## clean (110) facet of W, reaction HfCp(OMe)3 → HfC8H12O3* + H* + H* (in which further bonds part too; HfCp(OMe)3 = (cyclopentadienyl)trimethoxohafnium), 1.13 nm² supercell
r2SCAN+rVV10 results
Bader charge of the reacting C atom at the transition state: -0.49 e
Bader charge of the reacting H atom at the transition state: -0.10 e

## F⁻ + PO2⁺ ion-pair channel of gas-phase PO2F under electron impact
CCSD(T)//ωB97X-D3(BJ) results
remark: not checked against measurements
0 K thermochemical limit for the reaction: 12.50 eV

## Mo(NMe2)4 adsorbed on bare Ru(0001), adsorbed without dissociation, 0.99/nm²
r2SCAN+rVV10 results
E_def(surface): 0.79 eV
adsorbate preparation energy: 3.92 eV
adsorbate-surface interaction energy E_int at the adsorbed geometry: -9.05 eV
non-local van der Waals contribution to the adsorption energy: -1.57 eV

## Mo(110): AlH2(acac)* -> AlH2* + acac*, acac: acetylacetonate
rev-vdW-DF2 results
remark: this method missed its lab check; DFT didn't follow the whole path
transition-state energy relative to the adsorbed reactant: 0.35 eV
E_TS − E(gas-phase reactant): -3.18 eV

## F at an interstitial site in a-InGaZnO4, at a site where it rests at charge -1 as a fluoride ion, with F bonded to Zn at 2.08 Å, In at 2.20 Å, Zn at 2.39 Å, Zn at 2.50 Å, Fermi level at the conduction band minimum, against ½F2
DD-PBE0 results
remark: a learned potential made the glass; not checked against measurements; one site in one model
ΔE_f (charge -1): -3.58 eV

## gaseous Hf(OH)3⁺, singlet, cation of: trihydroxohafnium
ωB97X-D3(BJ) results
net Hirshfeld charge on the Hf atom: 1.32 e
sum of the O and H Hirshfeld charges in each hydroxo ligand: -0.11 e

## Ru substituting for Al at the Σ3 (111)[1-10] symmetric tilt grain boundary in RhAl with the CsCl structure, Γ = 1/0.61 atoms/nm²
RPBE results
remark: not checked against measurements
E_seg at the most stable segregation site, relative to a substitutional site in bulk RhAl (negative if bound): -0.50 eV

## ZnO (P63mc) with Sb on 6.25% of the Zn sites (2.6×10²¹ cm⁻³), periodic array of neutral dopants, at the undoped r2SCAN lattice, site symmetry 1, no spin-orbit coupling
LAK on r2SCAN geometries results
remark: not checked against measurements; another form is close in energy, and other methods may prefer it; the mass is rough, as the band is strongly mixed
band velocity renormalization v/v_undoped at the Fermi surface (corrected for Brillouin-zone folding): 0.78

## gas-phase ligand exchange between TiI4 and BCl3 to form TiClI3 and BCl2I
ωB97M-V//ωB97X-D3(BJ) results
quantum tunnelling correction factor at 100 °C from the Eckart model for the highest transition state: 1
quantum tunnelling correction factor at 200 °C from the Eckart model for the highest transition state: 1
quantum tunnelling correction factor at 300 °C from the Eckart model for the highest transition state: 1
quantum tunnelling correction factor at 400 °C from the Eckart model for the highest transition state: 1

## gaseous bis(1-dimethylamino-2-methyl-2-propoxo)germanium (Ge(dmamp)2), C atom (bonded to 3 H and N; the higher in binding energy of 2 such; one of 2 alike), single molecule in vacuum
PBEsol ΔSCF on r2SCAN+rVV10 geometries results
E_B(C 1s) (E_vac = 0, calibrated to one experimental line): 291.10 eV
XPS chemical shift of C 1s vs. C bonded to 4 H in CH4(g): 0.26 eV

## reaction Mo((CH3)3CN)2(N(CH3)2)2* → Mo((CH3)3CN)2(N(CH3)2)* + N(CH3)2* on Si-terminated tetragonal MoSi2(112) precovered with 15.7 Si per nm², surface cell area 1.65 nm²
rev-vdW-DF2 results
remark: the surface itself rearranges; the layer rearranges into a lower form than its reference; the search may have missed a lower arrangement of the layer; the layer is metastable
r(Mo···N) of the scissile bond in the transition structure: 3.08 Å
TS imaginary mode frequency with a frozen slab (absolute value): 53 1/cm
net QTAIM charge on the adsorbate in the transition state: -1.14 e
ΔZPE‡ (forward): 0.00 eV

## gaseous Hf(OB(OSiH3)2)(CH3O)3
ωB97X-D3(BJ) results
permanent electric dipole moment (μ): 3.54 D

## β-Si3N4, Mg_Si–V_N, charge -1, on the N site with 3 Si at 1.73 Å, atom: N with 2 Si at 1.65 to 1.66 Å and 1 Mg at 1.94 Å, 1.9 Å from the defect
HSE06 ΔSCF on r2SCAN geometries results
remark: such values missed their lab check
nitrogen 1s core-electron binding energy minus its value at the same site in the defect-free lattice: -2.17 eV
N 1s core-level binding energy shift relative to the average over N sites in the perfect crystal: -2.07 eV

## isolated neutral He–Pt diatomic system, most stable electronic state found within the spin-unrestricted approach
scalar-relativistic LDA results
remark: unlike r2SCAN's
number of unpaired electrons (n_α − n_β) at r = 1.8 Å: 0.00

## t-phase ZrO2 (P42/nmc) with 6.25% Sm (cation-site basis) and 1.56% compensating O vacancies (O-site basis), no applied stress, one SQS realization with cell contents Zr30Sm2O63
DFT-PBEsol results
remark: not checked against measurements; 4f levels left out
calculated bandgap (counting any defect levels): 3.96 eV

## bare RuAl (110) substrate, C atom (in CH3AlCl; bonded to 3 H and Al) of reacted AlMeCl2 (split into CH3AlCl (on Ru) and Cl (on Al and Ru)), surface concentration Γ = 1.00 nm⁻²
r2SCAN+rVV10 results
remark: other products may be lower
C–H bond length: 1.09 Å
C–Al bond length: 1.95 Å
Δz above the uppermost heavy atom of the adsorbate-free surface: 3.8 Å

## wurtzite GaN with Nd on 4.17% of the cation sites, stress-free, one quasi-random Ga46Nd2N48 cell, lowest unconstrained path found for polarization reversal in 48 formula units
HSE06 on r2SCAN+rVV10 geometries results
remark: not checked against measurements
barrier height for polarization switching: 100.0 meV per formula unit

## alpha-quartz SiO2 (space group P3221), B on Si's site, net spin 1 μB at charge 0 and 0 μB at charge -1
DD-r2SCAN results
remark: one vibration describes it poorly; such values missed their lab check
Huang–Rhys factor for lattice relaxation after the charge-state change -1 → 0, evaluated in charge state 0: 57
effective mode energy in charge state 0, one-dimensional 0/-1 configuration coordinate: 28 meV
Huang–Rhys factor for lattice relaxation after the charge-state change 0 → -1, evaluated in charge state -1: 38
effective mode energy in charge state -1, one-dimensional 0/-1 configuration coordinate: 67 meV
luminescence band width at 0 K for capture of an electron by the defect with charge 0: 0.60 eV

## formation of surface-bound ethylcyclopentadienyl and SiH3 from adsorbed cyclo[C(CH2CH3)(SiH3)CHCHCHCH] on the Si termination of CoSi2(111)
harmonic transition-state theory on r2SCAN+rVV10//rev-vdW-DF2 results
remark: the same calculation in rev-vdW-DF2 missed its lab check on barriers
base-10 logarithm of the forward reaction rate constant in s⁻¹ at 200 °C: 5.3
base-10 logarithm of the forward reaction rate constant in s⁻¹ at 300 °C: 6.5
base-10 logarithm of the forward reaction rate constant in s⁻¹ at 400 °C: 7.4
common logarithm of the rate constant of the back reaction in s⁻¹ per site, at 300 °C and unit coverages: -7.0
base-10 logarithm of the reactive sticking coefficient at 300 °C: -5.6

## gas-phase reaction WOCl4 → WOCl3 + Cl
a collision-limit estimate on r2SCAN-D4//PBE0-D3(BJ) with Lindemann falloff results
remark: not checked against measurements
common logarithm of an upper bound to k in s⁻¹ at 300 °C, N2 bath gas at 100 Pa: -10.2

## Hf–N bond-breaking step in wet etching of surface-oxidized hafnium nitride by aqueous HF with H3O⁺ (Hf(OH)3-NHHf(OH)3 cluster), microsolvated by 3 additional H2O, c(preassociated etchant) = 1 mol/L, entering ligand first adds to the metal center
r2SCAN-D4/SMD//B3LYP-D4 results
remark: this method missed its lab check; includes the metal's uptake of water; the metal may hold too few waters; forms with a further bridge, which can be much lower, were left out
reactant-complex free energy at 25 °C, referenced to the free reactants: -181.9 kJ mol⁻¹
Gibbs free energy of the first transition state (Hf-F bond formation) relative to the separated reactants at 25 °C: -151.3 kJ mol⁻¹
free energy at 25 °C of the intermediate with the bond unbroken and a new non-aqua ligand on the metal centre, relative to the isolated reactants: -232.2 kJ mol⁻¹
Gibbs free energy of the product complex relative to the separated reactants at 25 °C: -297.4 kJ mol⁻¹

## 4H-SiC (space group P63mc), Ti on Si's site next to a vacancy of C, 4H polytype, charge -1, spin 1/2, on the hexagonal site of C and the quasi-cubic site of Si, about Cs symmetry, nucleus: Ti with 3 C at 2.07 to 2.19 Å and 1 Si at 2.63 Å, part of the defect and with the most spin
PBEsol on HSE06 geometries results
remark: transition-metal guests' couplings missed their lab check; the orbital term is left out, and may be large
A_dip(⁴⁷Ti) (A∥ = A_iso + 2A_dip): -8.03 MHz

## hydroxylated monoclinic ZrO2(-111), with 4.5 bridging OH per nm², band of the bend of OH bonded to two Zr (the higher in wavenumber of 2 such; 6 modes per cell), 1.3 nm² cell
DFT-PBEsol results
remark: not checked against measurements; rough, from few k-points
infrared band strength per cell, summed over the two in-plane axes: 790 km/mol

## C–C bond cleavage in C2* to give 2 C* on Ir(111)
rev-vdW-DF2 results
remark: this method missed its lab check
transition-state energy relative to the adsorbed reactant: 0.96 eV

## InMe3 adsorbed on fluorinated anatase TiO2(101), with 5.2 terminal F and 5.2 bridging F per nm², coverage 0.86 per nm², intact
r2SCAN+rVV10 results
remark: the gap nearly closes, so it's sensitive to the cell and method; at best metastable, as a reacted form is lower in r2SCAN+rVV10
min. d(In–F), adsorbate In to surface F: 2.19 Å
maximum change in In–C bond length upon adsorption: 0.368 Å
maximum change in C–H bond length upon adsorption: -0.010 Å

## Ge:Bi (Fd-3m, 3.12 at.% substitutional, N_Bi = 1.4×10²¹ cm⁻³), periodically repeated neutral dopants, lattice constants fixed at the undoped r2SCAN values
DFT-r2SCAN results
remark: not checked against measurements; rough, as the carriers share unlike valleys
calculated band gap change due to dopant-induced lattice strain alone: -0.097 eV

## clean (111) facet of Cu, reaction HfCp(NMe2)3 → Hf(C5H5)(NMe2)2* + NMe2* (HfCp(NMe2)3 = (cyclopentadienyl)tris(dimethylamido)hafnium) at a full inhibitor layer of pyrrole (bound by pyrrole → C4H4N* + ½ H2; 4.0 per nm²), in-plane cell area 1.48 nm², pressure of the gas 10 Pa
transition-state theory on rev-vdW-DF2//r2SCAN+rVV10 results
remark: not checked against measurements; a product has no bond to the surface, and might desorb; an unconfirmed saddle; the inhibitors move aside, over an unknown barrier; the product can fall back, so it assumes a further step that takes 1 s; with estimated vibrations
log10(net TOF / s⁻¹) at 150 °C, without competing reactions: -14.3
log10(net TOF / s⁻¹) at 250 °C, without competing reactions: -12.7
log10(net TOF / s⁻¹) at 350 °C, without competing reactions: -12.9

## a-In–Ga–Zn–O with cation ratio In:Ga:Zn = 1:4:1, Ga atom (bonded to 4 O at 1.82 to 1.88 Å), pristine, quenched model 1
DFT-r2SCAN results
remark: such values missed their lab check; a learned potential made the glass
⁷¹Ga quadrupolar coupling constant C_Q: 18.5 MHz
asymmetry parameter η of the electric field gradient tensor: 0.38

## α-AlF3(01-12) with one added AlF3 unit, reaction Al(CH3)* + F* + CH4(g) → Al(CH3)2* + HF(g) at the added Al atom (originally bonded to 5 F), 1.92 nm² cell
HSE06-D3(BJ)//r2SCAN+rVV10 results
remark: not checked against measurements
reaction energy for uptake of the ligand: 2.25 eV

## α-Al2O3 (space group R-3c, #167), S_O defect, charge q = 0, n_def = 1×10²⁰ cm⁻³
PBEsol (partly with r2SCAN force constants) + T-matrix and Boltzmann transport results
remark: the same calculation in r2SCAN missed its lab check
average inverse phonon lifetime due to defects at 2 THz: 0.33 ns⁻¹
average inverse phonon lifetime due to defects at 3 THz: 2.0 ns⁻¹
average inverse phonon lifetime due to defects at 4 THz: 8.0 ns⁻¹
average inverse phonon lifetime due to defects at 6 THz: 130 ns⁻¹
average inverse phonon lifetime due to defects at 8 THz: 150 ns⁻¹
average inverse phonon lifetime due to defects at 12 THz: 160 ns⁻¹

## Bi-doped SiGe (F-43m, 8.7×10²⁰ cm⁻³, 3.7% of Si sites substituted), ordered alloy, neutral dopants in a periodic supercell, undoped r2SCAN lattice parameters, without SOC
HSE06 on r2SCAN geometries results
remark: this method missed its lab check; the Fermi level is uncertain
ε_F − ε_v: 1.296 eV

## clean (100) surface of TiN, RuO4 adsorbed on a full inhibitor layer of pivalic acid (bound by tBuCOOH → C5H9O2* + ½ H2; 3.9 per nm²), in-plane cell area 1.78 nm², pressure of the gas 10 Pa
transition-state theory on optB88-vdW//r2SCAN+rVV10 results
remark: not checked against measurements; each molecule is taken to wait as the bound ion; its electronic state is in doubt; the adsorbed precursor is ionized, so this holds only at about one per cell; the reference layer relaxed to a lower form; with estimated vibrations
base-10 logarithm of the equilibrium fractional coverage of the intact adsorbate at 250 °C, without reactions: -2.1